DFT results

When Ag substituting for Au (next to 12 Au) in Au4Cu (space group R-3m) (1 in 28) is calculated with PBE, the lattice constant a is 2.904 Å, the lattice constant c is 34.79 Å, the mean distance from the doped site to its 12 nearest neighbours is 2.938 Å and the change in volume per atom is -0.065 %.
We ran PBE+D3(BJ) on hexagonal MoSSe (space group P-6m2) and found that its lattice constant a is 3.210 Å and its lattice constant c is 12.39 Å.
We ran r2SCAN on monoclinic ZrTiSi2Ge2 (space group P2) and found that its lattice constant a is 6.204 Å, its lattice constant b is 5.049 Å, its lattice constant c is 6.207 Å, its density is 5.819 g/cm³, its mean distance to the nearest neighbour is 2.610 Å and its β of the conventional cell is 91.36 °.
When Ga2Al5 (space group R-3m) is calculated with PBE, the lattice constant a is 2.873 Å and the lattice constant c is 50.02 Å.